Calculated properties

According to RPBE at r²SCAN's lattice, an Al–Mg defect pair (Al$_{\mathrm{Si}}$–Mg$_{\mathrm{Si}}$) in α-quartz silicon dioxide (P3$_2$21) (defect charge -1, C1 point symmetry) has a mean distance from Al to 3 O neighbours (for the defect's Al) of 1.726 Å and a bond length O-O (at the defect) of 1.536 Å.